Task: estimate the RPBE on rescaled r2SCAN geometries result for interstitial Br in RuSi in Pm-3m, No. 221 (competing low-energy geometry, Br_Si plus the kicked-out Si in an off-lattice position, Br coordination: 8 Ru + 7 Si, d(Br–nearest ideal Si site) = 0.13 Å) (remark: not checked against measurements; the small cell strains the interstitial, raising its energy).
Answer: energy above the r2SCAN most stable configuration, Br neighboured by 2 Si and 4 Ru with host Si shifted from its lattice positions, ZPE not included -0.05 eV

Q: What does r²SCAN give for interstitial B in Ti2N in P42/mnm, No. 136 (competing low-energy geometry, B_N plus the kicked-out N in an off-lattice position, B coordination: 6 Ti + 1 N, d(B–nearest ideal N site) = 0.18 Å) (remark: not checked against measurements)?
A: The energy above the r2SCAN ground-state configuration (B coordinated by 6 Ti and 2 N, ZPE not included) is 0.07 eV.